[DFT-PBE] ordered Si0.5Ge2.5Sb4 (space group Pm, no. 6): mean bond length between the Sb site and its 3 nearest neighbours = 2.733 angstrom